First-principles data

SnSiGe2O8 (Pmmm) by MACE-MPA-0 (machine-learned potential) → volume 10.0 Å³ per atom
Au₂Nb₃, (001)-cut slab, with a thickness of about 8 Å by PW91 → density of states within about 0.2 eV of the Fermi level 1.098 states/eV per atom
BN (boron nitride) (P6̄m2), two-dimensional crystal, N = 4 layers by non-SCC DFTB+LJ (tight binding) → mean electron effective mass 0.54 electron masses
Si₈GeCSn₆ (Cm) by PET-MAD-S 1.6 (machine-learned potential) → transverse speed of sound in a polycrystal 2.760 km/s, elastic Debye temperature 318.7 K
TaTiGe₂Si₂ (C2) by DFT (PBEsol) → formation energy -0.50 eV per atom
AlGaO₃ (Pmn2₁), (100) face, 9.2 Å thick by DFT (PBEsol) (remark: doubtful: the cells may differ in a second way, such as a distortion that only some of them made, so their differences needn't come from the stated change) → electron affinity 4.35 eV
Al₂NP (P3m1), (112̄0) face, 5.2 Å thick by rSCAN → electron affinity 3.82 eV
Rh₆LuLaB₄ (P6/mmm), neutral Rh vacancy, 36-atom host supercell, chemical potentials taken from the elemental phases by MACE-MPA-0 (machine-learned potential) → formation energy 2.82 eV
Ta2PbSiGe4 (P-42m) by r2SCAN meta-GGA (remark: doubtful: the cell and its end members may not have kept one structure) → energy of mixing from Pb3SiGe4 and Ta3SiGe4 in the P-43m structure 2.935 meV/atom
Ru₂LaSi₂ (I4/mmm), neutral Si vacancy, 25-atom host supercell, chemical potentials taken from the elemental phases by DFT (PBE) (remark: doubtful: it includes the strain energy of another functional's geometry) → formation energy 4.28 eV
CuPt-ordered In₂SbAs (R3m) by DFT (PBEsol) → formation energy -0.11 eV per atom
Al2SiO5 (Cmcm), (001) surface, 4.5 Å film by PET-MAD-S 1.6+D3(BJ) (machine-learned potential) → surface energy 2.20 J/m²